Computed values

Q: What does r²SCAN give for an O atom (bonded to 2 Ga and 1 Zn; 3.72 Å from the defect) at an O vacancy (charge +2; the missing O was bonded to 1 Ga and 2 Zn; nearest metals Zn at 2.5 Å, Zn at 2.5 Å, Ga at 2.8 Å, Ga at 3.1 Å and Ga at 3.4 Å) in amorphous Ga-Zn oxide (Ga:Zn = 1:1) (remark: such values missed their lab check; a learned potential made the glass; includes a lasting rearrangement of the glass)?
A: The ¹⁷O NMR quadrupolar coupling parameter C_Q is 5.49 MHz and the η (EFG) is 0.45.

Q: What does LAK on r2SCAN geometries give for an O atom (bonded to 1 In and 3 Zn; 2.44 Å from the defect) at interstitial H (charge +1; as a hydroxyl; nearest metals Zn at 2.3 Å, Zn at 2.5 Å, Zn at 2.5 Å, In at 2.6 Å and Zn at 2.7 Å) in a-In-Zn-O (cation ratio In:Zn = 1:2) (remark: such values missed their lab check; a learned potential made the glass)?
A: The ¹⁷O NMR quadrupolar coupling parameter C_Q is 3.55 MHz.

Task: estimate the LAK on r2SCAN geometries result for an O atom (bonded to 3 In and 1 Ga; 2.65 Å from the defect) at an O vacancy holding one H (charge -1; as H on metal; the missing O was bonded to 2 In and 1 Ga; nearest metals In at 1.6 Å, Ga at 1.8 Å, In at 2.2 Å, In at 3.5 Å and In at 3.5 Å) in a-In-Ga-O (cation ratio In:Ga = 2:1) (remark: such values missed their lab check; a learned potential made the glass; it may ionize in a larger cell; metals trap two of the electrons, and in HSE06 such forms are almost never as stable as charge +1).
Answer: ¹⁷O NMR quadrupolar coupling parameter C_Q 2.04 MHz

Task: estimate the r²SCAN result for an O atom (bonded to 3 In and 1 Ga at 1.90 to 2.26 Å) in In-Ga-Zn oxide (amorphous, 4:1:1 metal atomic ratio) (melt-quench model no. 5, without defects) (remark: such values missed their lab check; a learned potential made the glass).
Answer: ¹⁷O NMR quadrupolar coupling parameter C_Q -2.72 MHz and η (EFG) 0.20

Task: estimate the LAK on r2SCAN geometries result for an O atom (bonded to 4 In; 2.46 Å from the defect) at interstitial H (charge +1; as a hydroxyl; nearest metals In at 2.6 Å, Zn at 2.6 Å, In at 2.7 Å, In at 2.7 Å and In at 3.0 Å) in a-In-Zn-O (cation ratio In:Zn = 2:1) (remark: such values missed their lab check; a learned potential made the glass; includes a lasting rearrangement of the glass).
Answer: ¹⁷O NMR quadrupolar coupling parameter C_Q -1.99 MHz

Q: What does LAK on r2SCAN geometries give for an O atom (bonded to 1 Ga and 2 Zn; 3.15 Å from the defect) at an O vacancy holding one H (charge +1; as H on metal; the missing O was bonded to 4 Zn; nearest metals Zn at 1.6 Å, Zn at 2.0 Å, Zn at 2.1 Å, Zn at 2.9 Å and Zn at 3.5 Å) in amorphous Ga-Zn oxide (Ga:Zn = 1:5) (remark: such values missed their lab check; a learned potential made the glass)?
A: The ¹⁷O NMR quadrupolar coupling parameter C_Q is 4.67 MHz.

Task: estimate the HSE06 on r2SCAN geometries result for an O atom (bonded to 1 Ga and 2 Zn; 3.95 Å from the defect) at interstitial H (charge +1; as a hydroxyl; nearest metals Ga at 2.3 Å, Zn at 2.6 Å, Zn at 2.6 Å, Ga at 3.1 Å and Zn at 3.1 Å) in a-Ga-Zn-O (cation ratio Ga:Zn = 2:1) (remark: such values missed their lab check; a learned potential made the glass).
Answer: ¹⁷O NMR quadrupolar coupling parameter C_Q 6.29 MHz

Task: estimate the LAK on r2SCAN geometries result for an O atom (bonded to 2 In and 1 Ga; to 2 In and 2 Ga without the defect; 2.58 Å from the defect) at interstitial H (charge -1; as H on metal; nearest metals Ga at 1.7 Å, In at 2.1 Å, In at 2.1 Å, In at 2.9 Å and Ga at 3.2 Å) in In-Ga-Zn oxide (amorphous, 3:2:1 metal atomic ratio) (remark: such values missed their lab check; a learned potential made the glass; usually not the lowest form at this charge).
Answer: ¹⁷O NMR quadrupolar coupling parameter C_Q 2.42 MHz